Computed values

We ran r2SCAN+rVV10 on the V(F)⁰ defect (next to 1 Au) in CuAuF₅ in C2/c, no. 15 (28-atom supercell) and found that its net spin moment of the cell is 3 μB and its largest spin moment on one atom is 0.786 μB. When TiNi₈ in I4/mmm, no. 139 is calculated with CHGNet 0.3.0 (machine-learned potential), the volume is 11 Å³ per atom. When vanadium incorporated on the aluminum sublattice in B2 CoAl in Pm3̄m, no. 221 (substitution level 1/16) is calculated with r2SCAN+rVV10, the density of states within about 0.4 eV of the Fermi level is 0.602 states/eV per atom. When Co₂PdCu₃Sn₂ in Fmmm, no. 69 is calculated with PET-OMat-S (machine-learned potential), the shear modulus (Hill average) is 34.59 GPa, the Young's modulus (Hill average) is 95.04 GPa, the highest zone-centre vibration of the computed cell is 222.4 cm⁻¹, the energy of mixing from Co3Cu3Sn2 and Pd3Cu3Sn2 in the Pmmm structure is 16.60 meV/atom, the Poisson's ratio (Hill average) is 0.374 and the longitudinal speed of sound in a polycrystal is 4.255 km/s. When a slab model of the (110) surface of FeIr₄Zn (roughly 8 Å in thickness, outermost Fe sites occupied by Os) is calculated with DFT-LDA, the density of states within about 0.2 eV of the Fermi level is 1.117 states/eV per atom, the spin polarisation near the Fermi level is -4.24 % and the largest spin moment on one atom is 1.709 μB. We ran HSE06 hybrid DFT on BaAg₂SiS₂Te₂ in C2, no. 5 and found that its volume is 28 Å³ per atom. When the V(B)⁰ defect (next to 2 N) in B₃NPAs in Cm, no. 8 (supercell size: 24 atoms, reference: pure elements) is calculated with WC (remark: doubtful: it includes the strain energy of another functional's geometry), the formation energy is 2.1 eV. When the V(Al)⁰ defect (next to 5 Al, 8 Fe and 1 Ta) in TaFe₄Al₃ in P4/mmm, no. 123 (32-atom supercell) is calculated with r2SCAN meta-GGA (remark: doubtful: the cells may be in different spin or electronic states, so their differences needn't come from the stated change), the density of states within about 0.4 eV of the Fermi level is 0.619 states/eV per atom, the spin polarisation near the Fermi level is -35.67 % and the net spin moment of the cell is 18.25 μB. When SrPbZr₂Se₆ in Pmn2₁, no. 31 is calculated with r2SCAN meta-GGA, the formation energy is -1.5 eV per atom. We ran r2SCAN meta-GGA on the (100) surface plane of BaSnNb₂O₈ in C2/m, no. 12 (9.0-Å-thick slab) and found that its electron affinity is 4.3 eV. We ran r2SCAN+SOC on the (112̄0) surface plane of CaHgBr₂ in R3̄m, no. 166 (4.1-Å-thick slab) and found that its electron affinity is 2.3 eV. We ran r2SCAN meta-GGA on the Bi(Sb) defect (3-fold site) in Ra₃Mg₂Sb₄ in C2/m, no. 12 (substitution level 1/16) and found that its lattice constant a is 18.67 Å, its lattice constant b is 4.963 Å, its lattice constant c is 8.017 Å, its mean distance from the doped site to its 3 nearest neighbours is 2.965 Å and its change in volume per atom is 0.233 %. We ran r2SCAN meta-GGA on SiC2N4 in Pn-3m and found that its onset of strong absorption (10 per μm) is 4.939 eV, its reflectance at 589 nm is 6.650 %, its refractive index at 589 nm is 1.695, its extinction coefficient at 589 nm is 0.000, its refractive index at 193 nm is 1.599 and its extinction coefficient at 193 nm is 1.164. We ran r2SCAN meta-GGA on Rh₂CoAl in Fm3̄m, no. 225 and found that its magnetic moment is 0.7 μB per atom. We ran r2SCAN meta-GGA on the Ce(La) defect in anti-ThCr2Si2-type La₂BiO₂ (Ce doping level: 25%) (remark: doubtful: the average over energy may be far from the value at the Fermi level itself, and can even change the other way) and found that its density of states within about 0.4 eV of the Fermi level is 1.037 states/eV per atom. We ran MS-PBEl on an ultrathin sheet of IrCo₃Te₈ in C2/m, no. 12 (1-layer slab) (remark: doubtful) and found that its work function is 4.9 eV.